DFT results

compacted amorphous SiO2, one He atom
functional: rev-vdW-DF2 on r2SCAN+rVV10 geometries
remark: not checked against measurements; the glass is a bond-switching model
E(host + gas) − E(host) − E(free gas) at the most stable site (median of 5 cells): -0.04 eV

bare (110) face of tungsten, reaction Ru(tmm)(CO)3 → Ru(tmm)(CO)2* + CO* (Ru(tmm)(CO)3 = tricarbonyl(trimethylenemethane)ruthenium) at a full inhibitor layer of butanethiol (bound by BuSH → C4H9* + S* + ½ H2; 2.7 per nm²), less one molecule per cell,, A = 1.48 nm² per cell
functional: optB88-vdW//r2SCAN+rVV10
remark: not checked against measurements; an unconfirmed saddle; the inhibitors move aside, over an unknown barrier
saddle-point energy relative to the isolated reactants: -2.53 eV
activation barrier from the adsorbed state: 0.95 eV
ΔETS, inhibited minus uninhibited surface, each at its best site: 2.03 eV

MgCp2 adsorbed on bare rutile SnO2(110), associative (non-dissociative) adsorption at 0.78 nm⁻²
functional: rev-vdW-DF2//r2SCAN+rVV10
remark: not checked against measurements; partly dissociated, with a bond stretched by over 18%; depends on the slab's thickness
Ead (negative values indicate attraction to the surface): -2.96 eV

amorphous InGaZnO4 of low density (5.53 g/cm³), O atom (bonded to 3 In and 1 Zn; 3.54 Å from the defect) at interstitial H (charge -1; as a hydroxyl; nearest metals Zn at 2.4 Å, Zn at 2.5 Å, Zn at 2.6 Å, In at 3.3 Å and Ga at 3.4 Å)
functional: r2SCAN
remark: such values missed their lab check; a learned potential made the glass; it may ionize in a larger cell; metals trap two of the electrons, and in HSE06 such forms are almost never as stable as charge +1; includes a lasting rearrangement of the glass
C_Q (e²qQ/h) of ¹⁷O: 2.87 MHz
quadrupolar asymmetry parameter ηQ: 0.66

reaction Mo(CH3C(CH2)(CH3)N)((CH3)3CN)Cl2* → Mo((CH3)3CN)Cl2* + CH3C(CH2)(CH3)N* on Mo(110)
functional: harmonic transition-state theory on r2SCAN+rVV10//rev-vdW-DF2
remark: the same calculation in rev-vdW-DF2 missed its lab check on barriers; a bond is so stretched that an adsorbate may be little more than its pieces; the barrier may be far too high, as the path may not begin at the reactant's lowest pose; further bonds break past the saddle
log₁₀(k_−1/s⁻¹), reverse step, per site with θ = 1 for each reacting adsorbate, T = 300 °C: 4.8

O vacancy at the 180° domain wall on (100) in polar orthorhombic (Pca2₁) ZrO2, DW type: tetragonal pattern conserved with no polar-layer offset, charge: +2, defect position in nonpolar parent cell: (0.25, 0.75, 0.25), site: 3-fold O, DW area per defect: 51 Å²
functional: PBEsol on r2SCAN+rVV10 geometries
remark: not checked against measurements; the defect changes its form as the wall passes; uncorrected for its images' field, which can attract the wall
absolute energy difference between the two domains: 0.008 eV

H-terminated Si(100)-(2×1) (one H per dimer atom), Hf atom (in C13H17HfO; bonded to O and 10 C, and to Si of the surface) of the adsorbed product of the step Si-H* + Hf(MeCp)2Me(OMe) → Si-Hf(MeCp)2(OMe)* + CH4, adsorbate coverage of 0.85 per nm²
functional: PBEsol ΔSCF on r2SCAN+rVV10 geometries
remark: not checked against measurements; the product may have lower forms; less sure for a transition metal in a compound
core-level Hf 4f7/2 binding-energy shift (relative to Hf bonded to O and 11 C in gaseous Hf(MeCp)2Me(OMe)): -0.37 eV

gas-phase ion-pair dissociation e⁻ + ScF3 → ScF2⁺ + F⁻ + e⁻
functional: ωB97M-V//ωB97X-D3(BJ)
remark: not checked against measurements
thermochemical onset at 0 K: 10.42 eV

unmodified HfO2(-111) in the monoclinic phase, ordered monolayer of the carboxylic acid C3H6O2 (R-COOH → RCOO* + H*, R = ethyl, H* on a surface anion), areal density 4.58 nm⁻², 2-molecule supercell
functional: rev-vdW-DF2
remark: this kind of calculation missed its lab check
height of the monolayer's topmost atom above that of the uncoated surface, excluding hydrogen atoms: 3.5 angstrom

sphalerite-type GaN with Ca and Ti occupying 25% and 25% of the cation sublattice, respectively, fully relaxed Ga24Ca12Ti12N48 supercell, one special quasi-random structure
functional: r2SCAN+rVV10
effective coordination number around Ga: 3.9
mean bond length of gallium atoms: 1.966 angstrom
effective coordination number around Ti: 3.8
mean bond length of titanium atoms: 1.926 angstrom
effective coordination number around Ca: 3.9
mean bond length of calcium atoms: 2.276 angstrom

reaction RuF* → Ru* + F* on Ru(0001) precovered with 7.9 SiF per nm², in-plane cell area 1.02 nm²
functional: optB88-vdW//rev-vdW-DF2
remark: the same calculation in rev-vdW-DF2 missed its lab check on clean surfaces' barriers; the layer rearranges into a lower form than its reference; the layer has a lower arrangement that the search missed; the barrier may be too high, as the path starts above the reactants' lowest state; counts from the reactant's rearranged layer; the top may be too high, as its layer is in a higher form than the reactant's; the search may have missed a lower arrangement of the layer; a lower path, on which other bonds change too, may exist
transition-state energy relative to the adsorbed reactant: 1.81 eV

Hf-alloyed SrTiO3 perovskite with 1 Hf on the Ti sublattice per 4 formula units, epitaxial (110) film, -2% in-plane biaxial strain, P1 symmetry, axes apc ≤ bpc
functional: PBEsol
remark: the same calculation in PBEsol on the r2SCAN+rVV10 structure missed its lab check; for one orientation of the dopants
clamped-ion permittivity ε∞,a: 5.56
electronic dielectric constant ε∞ along b: 5.58
optical dielectric constant along the c axis: 5.68

lutetium monosilicide (LuSi) in Cmcm, no. 63, Si vacancy (VSi)
functional: RPBE
remark: the same calculation in r2SCAN missed its lab check on diffusion in compounds; a lower path may exist
Em (∥ a): 3.81 eV
diffusion activation energy Q along the a axis, defect formation plus migration, stoichiometric composition at 300 °C: 5.66 eV
migration energy Em (∥ b): 3.93 eV
Qb (formation plus migration), stoichiometric composition at 300 °C: 5.78 eV

electron attachment to an isolated Ta(NH2)4 molecule with dissociation into neutral Ta(NH2)3 and the NH2⁻ anion
functional: ωB97M-V//ωB97X-D3(BJ)
remark: not checked against measurements
thermochemical onset at 0 K: 3.30 eV

a-Al2O3 with F coverage of 7.2 nm⁻², S atom (bonded to H and C, and to Al of the surface) of intact adsorbed EtSH, adsorbate coverage of 0.90 per nm²
functional: PBEsol ΔSCF on r2SCAN+rVV10 geometries
remark: its lab check passed, but had no case like this; one small patch, and a learned potential made the glass; the surface is metastable, as it has a lower form; a bond of the surface opens
S 2p3/2 XPS peak position on a binding-energy scale zeroed at the adsorbate-free surface's vacuum level and calibrated with one measured line: 170.48 eV

ZnEt2 adsorbed on chlorinated rutile TiO2(110), with 2.6 terminal Cl and 2.6 bridging Cl per nm², coverage 0.87 per nm², intact
functional: r2SCAN+rVV10
remark: at best metastable, as a reacted form is lower in r2SCAN+rVV10
E_def(surface): 0.25 eV
deformation energy of the adsorbate: 0.21 eV
interaction energy (E_int) of the distorted fragments, adsorbate and surface: -1.53 eV
Ec^nl contribution to E_ads: -0.53 eV

non-crystalline In–Ga–Zn oxide with [In]:[Ga]:[Zn] = 10:1:1, O atom (bonded to 4 In; to 3 In without the defect; 2.77 Å from the defect) at interstitial H (charge -1; as a hydroxyl; nearest metals In at 2.4 Å, In at 2.5 Å, In at 2.5 Å, In at 2.6 Å and In at 3.1 Å)
functional: LAK on r2SCAN geometries
remark: such values missed their lab check; a learned potential made the glass; it may ionize in a larger cell; metals trap two of the electrons, and in HSE06 such forms are almost never as stable as charge +1; includes a lasting rearrangement of the glass
C_Q (e²qQ/h) of ¹⁷O: 2.18 MHz

the gas-phase dissociative ionization e⁻ + Y(iPr-fmd)2 → Y(iPr-fmd) + iPr-fmd⁺ (rearranged) + 2 e⁻, iPr-fmd: N,N'-diisopropylformamidinato
functional: r2SCAN-D4//ωB97X-D3(BJ)
remark: not checked against measurements
thermochemical onset at 0 K: 10.64 eV

Cl* on Ir(111)
functional: rev-vdW-DF2
remark: this method missed its lab check
adsorption energy, with more negative values meaning stronger binding: -3.22 eV
formation energy (reference species: HCl(g), H2(g)): -0.94 eV

gas-phase reaction SiI3N(C(CH3)(NCH(CH3)2))(CH(CH3)2) → SiI3N(C(CH3)(NCH(CH3)2))(CHCH3) + CH3
functional: a collision-limit estimate on ωB97M(2)//PBE0-D3(BJ) with Lindemann falloff
remark: not checked against measurements
log10 of the upper limit to the rate constant in s⁻¹ at 300 °C in 100 Pa of N2: -10.8

gas-phase reaction RuI4 → RuI3 + I
functional: r2SCAN-D4//PBE0-D3(BJ)
remark: not checked against measurements
enthalpy of bond dissociation at 298 K: 175.5 kJ mol⁻¹

an isolated pair of neutral S and Cl atoms, lowest electronic state found, relative to the separate atoms
functional: scalar-relativistic PBE0
remark: not checked against measurements
interaction potential at an internuclear distance of 1 Å: 74.51 eV
interaction potential at an internuclear distance of 1.1 Å: 45.53 eV
interaction potential at an internuclear distance of 1.2 Å: 26.66 eV
interaction potential at an internuclear distance of 1.3 Å: 14.66 eV
interaction potential at an internuclear distance of 1.4 Å: 7.161 eV
interaction potential at an internuclear distance of 1.5 Å: 2.543 eV

amorphous Al3O3N with one added Ru atom, total cell charge +4, mean over cells of the lowest-energy site
functional: r2SCAN
remark: a learned potential made the glass
atoms-in-molecules (AIM) charge on Ru: 1.39 e
total magnetisation: 2 μB

H interstitial near the amorphous SiO2/amorphous InGaZnO4 interface, 0.6 Å into the amorphous InGaZnO4 from interface 2, bonded to 1 O at charge +1, bonded to 1 O at charge -1, Fermi level at the VBM of amorphous InGaZnO4, against H2 molecules
functional: HISS
remark: one site in one model; its depth differs with its charge; not checked against measurements
formation energy of the +1 charge state: -3.66 eV

gaseous Co(MeCp)H, name: hydrido(methylcyclopentadienyl)cobalt
functional: r2SCAN-D4//ωB97X-D3(BJ)
remark: the doublet is spin-contaminated, so the true gap may differ much
electronic spin-state splitting E_doublet − E_quartet: 0.35 eV

amorphous InGaO_x (In/Ga = 3/1), mean spectrum of 8 random O atoms, melt-quench model no. 4, without defects, 1 eV smearing, energy calibration from the experimental ZnO peak position
functional: r2SCAN with a full core hole
remark: such values missed their lab check; a learned potential made the glass
leading-edge position of the O K-edge XAS at σ_abs = 0.25 Mb: 531.79 eV
O K-edge XAS intensity-weighted average energy (IWAE, 528–548 eV): 538.48 eV
1st peak energy in O K-XANES (of 2 peaks): 533.6 eV
energy position of oxygen K-edge XANES peak 2 of 2: 538.1 eV

bare (111) face of copper, reaction C4H9S* + H2O → BuSH + OH* at a full inhibitor layer of butanethiol (bound by BuSH → C4H9S* + ½ H2; 6.1 per nm²), A = 1.48 nm² per cell
functional: r2SCAN+rVV10
dTS(H–S) of the bond formed in the reaction: 1.48 angstrom
dTS(O–H) of the bond cleaved in the reaction: 1.41 angstrom
S-Cu interatomic distance at the TS geometry (min. of 3 bonds broken in the reaction): 2.39 angstrom
longest of the 3 scissile S–Cu bond lengths in the TS geometry: 3.41 angstrom
lower bound for the imaginary normal-mode frequency of the first-order saddle point: 454 cm⁻¹
zero-point energy correction to the transition-state energy relative to the separated reactants: -0.02 eV

the Al vacancy on fcc Al(110), ideal cut
functional: r2SCAN
remark: not checked against measurements; this ideal face wouldn't be stable in equilibrium
formation energy, with the bulk as the reference state: 0.07 eV

Ru(EtCp)2 adsorbed on AlN(0001), with NH2 on three in four of the top Al atoms and NH3 on the rest, associative (non-dissociative) adsorption at 1.00 nm⁻²
functional: rev-vdW-DF2//r2SCAN+rVV10
remark: not checked against measurements; the slab has an unscreened polarization field
Ead (negative values indicate attraction to the surface): -0.64 eV

non-crystalline In–Ga–Zn oxide with [In]:[Ga]:[Zn] = 4:2:3, Zn atom (with a share of the trapped electrons; neighbours O at 1.95, 1.98 and 2.13 Å; nearest metal In at 2.72 Å; 1.77 Å from the defect) at an O vacancy (charge 0; the missing O was bonded to 3 In and 1 Zn; nearest metals Zn at 1.8 Å, In at 2.1 Å, In at 2.6 Å, In at 2.7 Å and Ga at 3.1 Å)
functional: HSE06 ΔSCF on r2SCAN geometries
remark: not checked against measurements; a learned potential made the glass
ΔEB(Zn 2p) with respect to the pristine-film Zn average: -0.19 eV

O-deficient site (V_O) with added H close to the a-HfO2/a-In3GaZn2O8 interface, z = 0.0 Å into amorphous HfO2, with z = 0 at interface 2
functional: r2SCAN
remark: one site in one model; one charge is only metastable; the glass itself may hold the carrier; the passivant doesn't stay bonded at the defect; includes a wider rearrangement of the stack; the same calculation in HSE06 missed its lab check
(+3/+1) charge transition level above the VBM of amorphous In3GaZn2O8: 1.88 eV

non-crystalline In–Ga–Zn oxide with [In]:[Ga]:[Zn] = 2:1:2, In atom (bonded to 6 O; 3.58 Å from the defect) at an O vacancy (charge 0; the missing O was bonded to 1 In, 1 Ga and 1 Zn; nearest metals Ga at 1.5 Å, Zn at 1.6 Å, In at 2.2 Å, Zn at 3.3 Å and Zn at 3.4 Å)
functional: r2SCAN
remark: such values missed their lab check, which had only other elements; a learned potential made the glass
¹¹⁵In NQCC (C_Q): -193 MHz
quadrupolar asymmetry parameter ηQ: 0.66